## NaAgAsCl6 (C2, monoclinic)
r²SCAN results
remark: doubtful: the average over energy may be far from the value at the Fermi level itself, and can even change the other way
DOS near EF (about ±0.2 eV): 0.554 states/eV per atom

## SnPtS2Te2 (P3m1, trigonal), under biaxial strain of +1% in the (0001) plane
rVV10 results
remark: doubtful: it relaxed to a cell whose proportions differ from the given one's by over 8%
DOS near EF (about ±0.2 eV): 0.415 states/eV per atom
energy difference ΔE with respect to the unstrained lattice: 1.194 meV/atom
average of the two in-plane principal stresses (tension taken as positive): 0.843 GPa

## molybdenum(IV) oxide (P42/mnm, tetragonal), constrained to the VO2 lattice
LAK results
DOS near EF (about ±0.2 eV): 0.527 states/eV per atom

## V2Pd5Rh (I4/mmm, tetragonal)
LDA results
DOS near EF (about ±0.2 eV): 1.176 states/eV per atom
spin polarization P close to the Fermi level: 72.79 %
highest spin magnetic moment among all atomic sites: 0.886 Bohr magnetons

## MnRuNiAl (F-43m, cubic)
PBEsol results
DOS near EF (about ±0.2 eV): 0.665 states/eV per atom
Fermi velocity averaged over the Fermi surface: 1.601 10⁵ m/s
spin polarization P close to the Fermi level: 72.05 %
highest spin magnetic moment among all atomic sites: 3.108 Bohr magnetons

## TaZrMn4 (F-43m, cubic)
HSE06 results
DOS near EF (about ±0.2 eV): 0.274 states/eV per atom
spin polarization P close to the Fermi level: 62.04 %
highest spin magnetic moment among all atomic sites: 3.780 Bohr magnetons

## Ir2Mg3 (P-3m1, trigonal)
HSE06 results
DOS near EF (about ±0.2 eV): 0.388 states/eV per atom

## hexagonal Ni3In
rev-vdW-DF2 results
DOS near EF (about ±0.2 eV): 1.115 states/eV per atom
spin polarization P close to the Fermi level: -40.21 %
highest spin magnetic moment among all atomic sites: 0.182 Bohr magnetons

## D03 Cu3Al, uniaxial strain ε = -0.75% along [111]
r2SCAN+D3(BJ) results
DOS near EF (about ±0.2 eV): 0.251 states/eV per atom
Fermi velocity averaged over the Fermi surface: 12.29 10⁵ m/s
energy difference ΔE with respect to the unstrained lattice: 0.648 meV/atom
σ_uniaxial (tensile > 0): -2.429 GPa

## LiCu2Si (Fm-3m, cubic), 10 GPa
PBEsol results
DOS near EF (about ±0.2 eV): 0.208 states/eV per atom
Fermi velocity averaged over the Fermi surface: 11.06 10⁵ m/s
Hill shear modulus: 76.85 GPa
aggregate Young's modulus Y (VRH): 199.3 GPa
elastic stiffness constant C11: 207.8 GPa
elastic stiffness constant C12: 141.2 GPa

## CrFeCoPb (F-43m), on the lattice of CrFeCoGe
LDA results
DOS near EF (about ±0.2 eV): 0.778 states/eV per atom
Fermi velocity averaged over the Fermi surface: 1.550 10⁵ m/s
spin polarization P close to the Fermi level: 87.43 %
highest spin magnetic moment among all atomic sites: 1.664 Bohr magnetons

## Ti3C (Immm, orthorhombic)
LDA results
DOS near EF (about ±0.2 eV): 0.976 states/eV per atom
Fermi velocity averaged over the Fermi surface: 2.179 10⁵ m/s